Simulation summary

crystal  space group  functional  result
orthorhombic BaErCuSe3  Cmcm, no. 63  DFT (r2SCAN)  fixed-lattice dE_VBM/dT at room temperature 0.11 meV/K; VBM ZPR (fixed lattice) 37 meV; VBM renormalization at room temperature without thermal expansion 59 meV
Cu2ZnSiS4  Pmn21  DFT (r2SCAN)  fixed-lattice dE_VBM/dT at room temperature 0.03 meV/K; VBM ZPR (fixed lattice) 31 meV; VBM renormalization at room temperature without thermal expansion 33 meV
monoclinic CuBSeS  Cc, no. 9  DFT (r2SCAN)  temperature coefficient of the conduction band edge at room temperature (fixed lattice) -0.19 meV/K; CBM ZPR (fixed lattice) -66 meV; conduction band edge shift at room temperature (fixed lattice) -99 meV
rhombohedral Mg2SeS  R-3m, no. 166  DFT (r2SCAN)  temperature coefficient of the conduction band edge at room temperature (fixed lattice) -0.05 meV/K; CBM ZPR (fixed lattice) -51 meV; conduction band edge shift at room temperature (fixed lattice) -53 meV
ilmenite-type zinc metagermanate  R-3, no. 148  DFT (r2SCAN)  temperature coefficient of the conduction band edge at room temperature (fixed lattice) -0.23 meV/K; CBM ZPR (fixed lattice) -146 meV; conduction band edge shift at room temperature (fixed lattice) -179 meV
cubic Mg3CdTe4  P-43m, no. 215  DFT (r2SCAN)  temperature coefficient of the conduction band edge at room temperature (fixed lattice) -0.27 meV/K; CBM ZPR (fixed lattice) -32 meV; conduction band edge shift at room temperature (fixed lattice) -96 meV
monoclinic yttrium oxyfluoride  P21/c, no. 14  DFT (r2SCAN)  fixed-lattice dE_VBM/dT at room temperature 0.48 meV/K; VBM ZPR (fixed lattice) 346 meV; VBM renormalization at room temperature without thermal expansion 421 meV
tetragonal AgIn3P2Se2  P-4m2, no. 115  DFT (r2SCAN)  temperature coefficient of the conduction band edge at room temperature (fixed lattice) -0.01 meV/K; CBM ZPR (fixed lattice) -14 meV; conduction band edge shift at room temperature (fixed lattice) -11 meV
rhombohedral SrZrN2  R-3m, no. 166  DFT (r2SCAN)  fixed-lattice dE_VBM/dT at room temperature -0.33 meV/K; VBM ZPR (fixed lattice) 61 meV; VBM renormalization at room temperature without thermal expansion -33 meV
BiSiTe3  P-31m  DFT (r2SCAN)  temperature coefficient of the conduction band edge at room temperature (fixed lattice) -0.34 meV/K; CBM ZPR (fixed lattice) -30 meV; conduction band edge shift at room temperature (fixed lattice) -113 meV
monoclinic Ho(OH)2Cl  P21/m, no. 11  DFT (r2SCAN)  fixed-lattice dE_VBM/dT at room temperature 0.48 meV/K; VBM ZPR (fixed lattice) 233 meV; VBM renormalization at room temperature without thermal expansion 318 meV
orthorhombic beryllium silicon nitride  Pna21, no. 33  DFT (r2SCAN)  fixed-lattice dE_VBM/dT at room temperature 0.15 meV/K; VBM ZPR (fixed lattice) 245 meV; VBM renormalization at room temperature without thermal expansion 262 meV
cubic Ba2ZnTeO6  Fm-3m, no. 225  DFT (r2SCAN)  temperature coefficient of the conduction band edge at room temperature (fixed lattice) 0.04 meV/K; CBM ZPR (fixed lattice) -80 meV; conduction band edge shift at room temperature (fixed lattice) -65 meV
orthorhombic strontium zinc oxide  Pnma, no. 62  DFT (r2SCAN)  temperature coefficient of the conduction band edge at room temperature (fixed lattice) -0.27 meV/K; CBM ZPR (fixed lattice) -133 meV; conduction band edge shift at room temperature (fixed lattice) -175 meV
rhombohedral GaAlP2  R3m, no. 160  DFT (r2SCAN)  temperature coefficient of the conduction band edge at room temperature (fixed lattice) -0.16 meV/K; CBM ZPR (fixed lattice) -39 meV; conduction band edge shift at room temperature (fixed lattice) -71 meV
orthorhombic aluminum tetraoxycarbide  Cmc21, no. 36  DFT (r2SCAN)  temperature coefficient of the conduction band edge at room temperature (fixed lattice) -0.22 meV/K; CBM ZPR (fixed lattice) -171 meV; conduction band edge shift at room temperature (fixed lattice) -205 meV